First-principles data

At the PBEsol level, the band of the Ge-H stretch of GeH2 bonded to two Si (4 modes per cell) at the reacting site before the step H* + H* → H2(g) (with one atom from each of two neighbouring top atoms that aren't dimerised (GeH-H and GeH-H); each site atom also has an outer H) on H-covered Si(001)-2×1 (2.4 nm² cell) shows an intensity-weighted harmonic frequency ΣI_iω_i/ΣI_i of 2019 cm-1.